{"compound": "(CH3)3CNH2 adsorbed on the Ir(111) surface precovered with 7.8 × 10^14 CO/cm²", "system": "surface cell area 1.03 nm²", "method": "rev-vdW-DF2", "remark": "the layer rearranges into a higher form than its reference, and a lower one may exist", "smallest bond length between N of the adsorbate and Ir of the surface [angstrom]": 2.20, "max. C-C bond length (adsorbate) [angstrom]": 1.54, "internal C-N bond length of the adsorbate [angstrom]": 1.51}